We ran HSE on Mg on B's site next to Mg on B's site in BN [F-43m] (charge -1, spin 1/2, about C2v symmetry, nucleus: B with 4 N at 1.53 to 1.58 Å, 4.05 Å from the atom with the most spin, mean of 2 alike) (remark: in a test radical the isotropic part was over 25% off the all-electron value) and found that its smallest-magnitude ¹¹B A-tensor principal component is -0.15 MHz, its intermediate-magnitude principal value of the ¹¹B hyperfine tensor is -3.07 MHz, its ¹¹B principal hyperfine component Azz (largest in magnitude) is -3.33 MHz and its core spin-polarisation contribution to the ¹¹B Fermi contact term is -0.22 MHz.

When an O atom (bonded to 2 In and 2 Zn at 1.96 to 2.23 Å) in a-InZnO (In:Zn = 1:2) (defect-free, quenched sample 5) is calculated with LAK on r²SCAN geometries (remark: such values missed their lab check; a learned potential made the glass), the electric quadrupole coupling constant C_Q of the O-17 nucleus is 2.69 MHz.

When the surface reaction Si2H6* + F* ⟶ SiH3SiH2* + HF* over Si-terminated TaSi2(10-12) with 15.7 nm⁻² of preadsorbed F (1.53 nm² cell) is calculated with harmonic transition-state theory on RPBE//rev-vdW-DF2 (remark: the surface itself rearranges; the layer rearranges into a lower form than its reference; it may split as it lands; the layer rearranges into a higher form than its reference, and a lower one may exist; the layer has a lower arrangement that the search missed; the search may have missed a lower arrangement of the layer; may include a further rebuilding of the surface), the log10 k_fwd (s⁻¹ per site, unit coverages) at 200 °C is -19.8, the log10 k_fwd (s⁻¹ per site, unit coverages) at 300 °C is -14.0 and the log10 k_fwd (s⁻¹ per site, unit coverages) at 400 °C is -10.0.

We ran RPBE at r²SCAN's lattice on a Be–Mg defect pair (Be_i–Mg_Ga) in GaN (gallium nitride) (charge +1, Cs symmetry, local vibrational mode: the 3rd highest of 8, mostly of atoms other than the defect's Be, in a phonon gap) (remark: its lab check passed, but had no case like this) and found that its harmonic vibrational frequency is 503 cm-1.

When a freestanding (011)-oriented HfO2 thin film 12 cation layers thick, cut from the ferroelectric orthorhombic Pca2_1 phase (polar axis c, bare) is calculated with one-shot HSE06 on r²SCAN+rVV10 orbitals and geometries (remark: not checked against measurements; it may have no barrier to the lower form; only metastable; the k-mesh can miss a band edge), the bulk-based EA of the positively polarized surface is -0.84 eV.

We ran r²SCAN on ZrO2 in the antipolar orthorhombic Pbca structure with a non-compensated O vacancy content of 3.12% (per O site) (clamped to the polar phase's (001) plane at -2% biaxial strain, in its own lowest orientation, Zr32O62 cell) (remark: not checked against measurements) and found that its relative energy with respect to the ferroelectric Pca2_1 film is -37.6 meV per formula unit.

When O_i point defect near the interface of a-Al2O3 on a-InGaZn4O7 (0.1 Å into the amorphous Al2O3 from interface 1, bonded to 2 O at charge +2, bonded to 2 Al + 3 Zn at charge -2, Fermi level at the VBM of amorphous InGaZn4O7, against O2 molecules) is calculated with HISS (remark: one site in one model; not checked against measurements), the defect formation energy E_f for q = +2 is -1.00 eV.

We ran r²SCAN+rVV10 on one Hf atom on free-standing monolayer GaS with one S vacancy in the upper face (remark: not checked against measurements; assumes that the spin changes freely; leaving the opening costs more; a lower state that displaces an atom of the sheet isn't counted) and found that its penetration barrier through the sheet from the most stable site is 2.78 eV.

We ran RPBE//r²SCAN+rVV10 on the etch step (*N)3SiF + HCl(g) → (*N)2SiClF + *NH (HCl breaking the Si-N back bond) on β-Si3N4(10-10) with 4.5 × 10¹⁴ NH2/cm² and 4.5 × 10¹⁴ NH/cm² (1.32 nm² cell) (remark: not checked against measurements) and found that its E_rxn (product minus isolated reactants) is 0.94 eV and its reaction energy ΔE at the best site identified (product minus isolated reactants) is 0.70 eV.

We ran optB88-vdW//rev-vdW-DF2 on cyclo[CH2CH2CH2CH2CH2CH2]* → cyclo[CH2CH2CH2CH2CH2CH]* + H* on the Si/Ti-terminated C54-TiSi2(131) surface (axes a < b < c) (remark: not checked against measurements) and found that its ΔEr (each adsorbed species calculated separately) is 0.29 eV.

We ran RPBE//rev-vdW-DF2 on the reaction Ru(EtCp)(dmpd)* → Ru(dmpd)* + (EtCp)* on Ru(10-11) (dmpd: 2,4-dimethylpentadienyl) (remark: this method puts whole depositions too far uphill) and found that its ΔEr (each adsorbed species calculated separately) is -2.46 eV.

We ran r²SCAN+rVV10 on OH on AlN(0001) with 0.75 F per top Al atom (coverage 1.00 per nm², intact) (remark: the slab has an unscreened polarization field; a bond of the surface opens) and found that its net charge of the adsorbed species by Bader partitioning is -0.86 e, its vacuum energy level shift on adsorption is -0.47 eV and its absolute Hirshfeld spin moment of the adsorbate is 0.00 μ_B.

We ran LAK on r²SCAN geometries on an O atom (bonded to 1 In and 2 Ga; 2.78 Å from the defect) at an O vacancy holding two H (charge +2; as one H on metal and a hydroxyl; the missing O was bonded to 2 In and 1 Ga; nearest metals Ga at 1.7 Å, In at 2.3 Å, In at 2.9 Å, In at 3.3 Å and Zn at 3.4 Å) in amorphous In-Ga-Zn oxide (In:Ga:Zn = 3:1:1) (remark: such values missed their lab check; a learned potential made the glass; includes a lasting rearrangement of the glass) and found that its electric quadrupole coupling constant C_Q of the O-17 nucleus is 2.78 MHz.

We ran rev-vdW-DF2 on WF6* dissociation into WF5* and F* on the Si-terminated (112) surface of tetragonal WSi2 with 7.2 preadsorbed H atoms per nm² (1.24 nm² cell) (remark: this method missed its lab check on clean surfaces' barriers; the layer rearranges into a higher form than its reference, and a lower one may exist; only an estimate, as no saddle converged) and found that its Ea from the adsorbed reactant is 0.43 eV.

We ran HSE on interstitial O in amorphous In-Ga-Zn oxide (In:Ga:Zn = 1:1:2) (at a site where it rests at charge 0 as a peroxide ion, with O bonded to Zn at 1.97 Å, In at 2.17 Å, and O bonded to Zn at 2.06 Å, Zn at 2.06 Å, Zn at 2.41 Å) (remark: a learned potential made the glass; not checked against measurements, and a related check on crystals missed; one site in one model) and found that its (0/-2) thermodynamic transition level above the valence band edge is 1.75 eV.

We ran LDA on r²SCAN+rVV10 geometries on a tetragonal P4mm BaTiO3(001) ferroelectric capacitor with Fe(001) electrodes under short-circuit boundary conditions (16 cation planes thick, ending in TiO2 below and BaO above, bcc Fe strained to fit the film, abrupt single-domain model, polarized away from the top interface, reached by spontaneous reversal from the opposite polarity) (remark: not checked against measurements; carriers spilled into the film in r2SCAN+rVV10, so barriers and fields reflect a pinned band edge, not the interface) and found that its out-of-plane electric field Ez inside the film (negative if antiparallel to P) is -0.1 MV/cm.